First-principles data

Calculations on stannite Ag₂CdSnSe₄ ((110) in-plane biaxial strain of +1.5%) with DFT (r2SCAN) yield an out-of-plane strain ε_⊥ for the (110) orientation of -1.526 %.
With DFT (r2SCAN), we obtain for Mn₂CoAl (F4̄3m) ((110) in-plane biaxial strain of +1.5%) an out-of-plane strain ε_⊥ for the (110) orientation of -1.063 %.
With DFT (r2SCAN), we obtain for MoSi2-type Au2Al (I4/mmm) (+2% biaxial strain in the (110) plane) an out-of-plane strain ε_⊥ for the (110) orientation of -2.564 %.
Calculations on HfSiO4 (I41/amd) (-1% biaxial strain in the (110) plane) with hybrid DFT (HSE06) yield an out-of-plane strain ε_⊥ for the (110) orientation of 1.170 %.